Simulation summary

When Mo3Cr (Fm-3m) is calculated with r2SCAN, the E_form is 0.1 eV atom⁻¹.
When CuLa2O4 (Cmce) is calculated with r2SCAN+U, the E_form is -2.9 eV atom⁻¹.